{"formula": "MoAlO4", "sg": "Cmmm", "xc": "DFT (r2SCAN)", "volumetric mass density [g/cm^3]": 5.253, "mean nearest-neighbour distance [Å]": 1.895, "lattice constant a [Å]": 6.326, "lattice constant b [Å]": 6.613, "unit cell dimension c [Å]": 2.825, "mean distance between the aluminum site and the 6 closest atoms [Å]": 1.893}
{"formula": "ordered Hf0.5Zr0.5O2", "sg": "I-4m2", "case": "at a pressure of 5 GPa", "xc": "DFT-PBEsol", "theoretical E_gap [eV]": 4.06}
{"formula": "K2TeBr4I2", "sg": "I4/m", "case": "-3% biaxial strain in the (001) plane", "xc": "PET-MAD-S 1.6 (machine-learned potential)", "ΔE vs. the undeformed cell [meV atom⁻¹]": 3.897, "half-trace of the in-plane stress tensor (compression negative) [GPa]": -0.632}
{"formula": "MnSc2O", "sg": "R3m", "xc": "r2SCAN+SOC", "DOS within ~0.2 eV of E_F [states/eV per atom]": 0.591, "largest on-site spin moment [μB]": 3.704, "maximum magnitude of the site-projected orbital moment [μB]": 0.002}
{"formula": "LaYTl2Te2S2", "sg": "P2/m", "xc": "vdW-DF-cx", "theoretical E_gap [eV]": 0.76}
{"formula": "FeB-type HfSi", "sg": "Pnma", "xc": "hybrid DFT (HSE06)", "DOS within ~0.4 eV of E_F [states/eV per atom]": 0.201}
{"formula": "ordered CsBa0.5Sr0.5Cl3", "sg": "P4/m", "xc": "hybrid DFT (HSE06)", "remark": "doubtful: the cell and its end members may not have kept one structure", "E_mix (ref. CsSrCl3 and CsBaCl3, both P4/mbm) [meV atom⁻¹]": 4.089}
{"formula": "Mg4ZnO5", "sg": "R-3m", "case": "+0.8% biaxial strain in the (0001) plane", "xc": "r2SCANh", "theoretical E_gap [eV]": 5.08}
{"formula": "ScV2N2", "sg": "Immm", "xc": "DFT-PBEsol", "bulk elastic modulus [GPa]": 206}
{"formula": "3R-MoSe2", "case": "uniaxially strained by +1.5% along [1-100]", "xc": "r2SCAN+D3(BJ)", "theoretical minimum direct energy gap [eV]": 1.492, "expt.": "unstrained MoSe2 (P63/mmc): smallest direct gap = 1.57 eV (300 K, A exciton transition energy, exciton binding not added)"}
{"formula": "C2Cl4S2", "sg": "P2_1/c", "case": "at a pressure of 6 GPa", "xc": "rVV10", "remark": "without LO-TO splitting", "highest phonon wavenumber at q = 0 (without LO–TO splitting) [1/cm]": 808}
{"formula": "MgCd3Te4", "sg": "P3m1", "xc": "hybrid DFT (HSE06)", "theoretical E_gap [eV]": 1.84}
{"formula": "RhPd3", "sg": "I4/mmm", "case": "at the lattice parameters of RhCu3", "xc": "DFT (LDA)", "DOS within ~0.2 eV of E_F [states/eV per atom]": 1.607, "average electron speed at the Fermi level [10⁵ m/s]": 3.181}
{"formula": "Cs2AgTlCl4F2", "sg": "I4/mmm", "xc": "DFT (r2SCAN)", "remark": "doubtful", "hole conductivity effective mass (directional harmonic mean) [m_e]": 0.666}
{"formula": "Mg2TiO4", "sg": "P-3m1", "xc": "optB86b-vdW", "theoretical E_gap [eV]": 4.33}
{"formula": "MgTiTeO6", "sg": "P312", "xc": "DFT-PBEsol", "elastic stiffness constant C33 [GPa]": 149.3, "elastic stiffness constant C44 [GPa]": 48.29, "Poisson's ratio from the Hill-averaged bulk and shear moduli": 0.286, "v_L (polycrystal) [km s⁻¹]": 6.473, "isotropic aggregate V_S [km s⁻¹]": 3.545, "Debye temperature from elastic wave velocities [K]": 525.6}
{"formula": "ordered Rb0.5Li0.5AgTe", "sg": "P-3m1", "xc": "DFT (r2SCAN)", "formation energy [eV/atom]": -0.70}
{"formula": "SnHfO3", "sg": "R3m", "xc": "WC", "formation energy [eV/atom]": -2.60}
{"formula": "WCu", "sg": "P-1", "xc": "r2SCAN+SOC", "V/N [A^3/atom]": 13.9}
{"formula": "SrPb4SeS4", "sg": "Imm2", "xc": "DFT-PBEsol", "remark": "doubtful", "orientationally averaged electronic relative permittivity ε_r,∞": 13.93, "zero-frequency electronic refractive index (directional average)": 3.732}
{"formula": "YIr2Ga2", "sg": "I4/mmm", "xc": "DFT-PBEsol", "remark": "without LO-TO splitting", "highest phonon wavenumber at q = 0 (without LO–TO splitting) [1/cm]": 276}
{"formula": "CsNa2As", "sg": "R-3m", "xc": "MS-PBEl", "formation energy [eV/atom]": -0.36}
{"formula": "TaNb2N", "sg": "Cmmm", "case": "at the lattice parameters of TaCr2N", "xc": "hybrid DFT (HSE06)", "remark": "without LO-TO splitting", "highest phonon wavenumber at q = 0 (without LO–TO splitting) [1/cm]": 854}
{"formula": "SrCu4P2", "sg": "R-3m", "xc": "DFT (r2SCAN)", "DOS within ~0.2 eV of E_F [states/eV per atom]": 0.202}